Computed values

the reaction of Sc(N(CH3)2)3 with Si2H6 in the gas phase to give ScH(N(CH3)2)2 and CH3N(CH3)SiH2SiH3 was studied in ωB97M-V//ωB97X-D3(BJ) (remark: not checked against measurements; the saddle lies below the separated products), where its activation enthalpy at 298 K relative to the separated reactants on the singlet surface equals -20.7 kJ/mol.
Within PW6B95-D3(BJ)//ωB97X-D3(BJ), the gas-phase protolysis YCp3 + CH3OH → Y(CH3O)Cp2 + CpH (remark: the same calculation in ωB97M-V missed its lab check on activation energies; the saddle lies below the separated products) is found to have an activation enthalpy at 298 K relative to the separated reactants on the singlet surface of 12.3 kJ/mol.